Calculated properties

At the r2SCAN meta-GGA level, monoclinic Pd-Cu compound Pd4Cu3 (C2/m, monoclinic) shows a magnetic moment per atom of 0.00 μB per atom. According to r2SCAN meta-GGA, rhombohedral MgCd3C4O12 (R-3, rhombohedral) has a magnetic moment per atom of 0.00 μB per atom.